Ti$_2$NbAu (Fm-3m) / DFT (PBEsol) / minimum optical phonon frequency ω$_{min}$ at the Γ point (imaginary modes negative): 163.3 cm^-1 / mean free path l$_e$ of conduction electrons at 300 K: 9.694 nm
Zn$_2$Hg$_4$Se$_5$Te (P3m1), +2% biaxial strain in the (10-10) plane / DFT (r2SCAN) / minimum optical phonon frequency ω$_{min}$ at the Γ point (imaginary modes negative): 17.43 cm^-1
Cd$_2$OS (Pnma) / DFT (r2SCAN) / minimum optical phonon frequency ω$_{min}$ at the Γ point (imaginary modes negative): 31.07 cm^-1 / κ$_l$,avg (300 K): 1.862 W/m·K / mean κ$_{lat}$ of the monoisotopic crystal at T = 300 K: 1.873 W/m·K
Nb5In (P4/mmm), +3.6% biaxial strain in the (001) plane / DFT (PBEsol) / minimum optical phonon frequency ω$_{min}$ at the Γ point (imaginary modes negative): 90.06 cm^-1
PbSi3CGe3 (R3m) / MACE-MPA-0 (machine-learned potential) / minimum optical phonon frequency ω$_{min}$ at the Γ point (imaginary modes negative): 41.89 cm^-1
Ba$_2$Er$_2$O$_5$ (C2/m) / MACE-MPA-0 (machine-learned potential) / minimum optical phonon frequency ω$_{min}$ at the Γ point (imaginary modes negative): 77.31 cm^-1
Cd$_6$SnO$_8$ (Fm-3m) / PET-OMAD-S (machine-learned potential) / minimum optical phonon frequency ω$_{min}$ at the Γ point (imaginary modes negative): 64.08 cm^-1 / κ$_l$,avg (300 K): 3.705 W/m·K / mean κ$_{lat}$ of the monoisotopic crystal at T = 300 K: 3.727 W/m·K
ordered Mo$_{0.25}$W$_{0.75}$Se$_2$ (P-6m2) / r²SCAN+rVV10 / minimum optical phonon frequency ω$_{min}$ at the Γ point (imaginary modes negative): 98.02 cm^-1
ScIn$_3$Te$_6$ (R3) / DFT (PBEsol) / minimum optical phonon frequency ω$_{min}$ at the Γ point (imaginary modes negative): 37.74 cm^-1
SrAg$_3$Ga (I4mm) / PET-OMat-S (machine-learned potential) / minimum optical phonon frequency ω$_{min}$ at the Γ point (imaginary modes negative): 19.72 cm^-1
BaSe$_2$ (C2/m) / DFT (PBEsol) / minimum optical phonon frequency ω$_{min}$ at the Γ point (imaginary modes negative): 46.41 cm^-1
Pb$_4$SSe$_2$Te (P4/mmm) / PET-MAD-S 1.6 (machine-learned potential) / minimum optical phonon frequency ω$_{min}$ at the Γ point (imaginary modes negative): -68.91 cm^-1